| Compound | Symmetry | Method | Remark | net magnetization [μB/atom] |
|---|---|---|---|---|
| cubic AlRuBi2O6 | Fm-3m, cubic | PW91 | doubtful | 0.1 |